First-principles data

r2SCAN + spin-orbit coupling run on monoclinic TiGe2O6 (C2/c), p-type conduction finished: 600 K Seebeck coefficient when doped to 1e+18 carriers per cubic centimeter = 768 μV K⁻¹, 600 K Seebeck coefficient when doped to 1e+19 carriers per cubic centimeter = 569 μV K⁻¹, 600 K Seebeck coefficient when doped to 1e+20 carriers per cubic centimeter = 372 μV K⁻¹, 600 K Seebeck coefficient when doped to 1e+21 carriers per cubic centimeter = 179 μV K⁻¹
HSE06 + spin-orbit coupling run on monoclinic CaBi2O4 (calcium bismuth oxide) (C2/m), p-type conduction finished: 600 K Seebeck coefficient when doped to 1e+18 carriers per cubic centimeter = 779 μV K⁻¹, 600 K Seebeck coefficient when doped to 1e+19 carriers per cubic centimeter = 580 μV K⁻¹, 600 K Seebeck coefficient when doped to 1e+20 carriers per cubic centimeter = 383 μV K⁻¹, 600 K Seebeck coefficient when doped to 1e+21 carriers per cubic centimeter = 192 μV K⁻¹
HSE06 + spin-orbit coupling run on Cu2CdSiTe2Se2 (Fmm2), electrons finished: 600 K Seebeck coefficient when doped to 1e+18 carriers per cubic centimeter = -430 μV K⁻¹, 600 K Seebeck coefficient when doped to 1e+19 carriers per cubic centimeter = -241 μV K⁻¹, 600 K Seebeck coefficient when doped to 1e+20 carriers per cubic centimeter = -94 μV K⁻¹
r2SCAN + spin-orbit coupling run on V2O5 (P21/c), electrons finished: 600 K Seebeck coefficient when doped to 1e+18 carriers per cubic centimeter = -671 μV K⁻¹, 600 K Seebeck coefficient when doped to 1e+19 carriers per cubic centimeter = -474 μV K⁻¹, 600 K Seebeck coefficient when doped to 1e+20 carriers per cubic centimeter = -286 μV K⁻¹, 600 K Seebeck coefficient when doped to 1e+21 carriers per cubic centimeter = -134 μV K⁻¹